Calculated properties

We ran TASK on near-interface oxygen vacancy in a-Al2O3/a-SiO2 (z = 0.5 Å into a-SiO2 (z = 0 at interface 1), bonding neighbors: 1 Al, 1 Si) (remark: one site in one model; shallow levels aren't counted) and found that its stable charge state at the VBM of amorphous Al2O3 is 2 e and its stable charge q with the Fermi energy at the amorphous Al2O3 conduction-band edge is 0.00 e.